Computed values

When Al6AsNSb4 [P3m1] is calculated with revPBE+D3(BJ) (remark: doubtful: it includes the strain energy of another functional's geometry), the Al<sub>3</sub>AsSb<sub>2</sub>–Al<sub>3</sub>NSb<sub>2</sub> mixing energy (P3m1 endmembers as reference) is 27.48 meV/atom.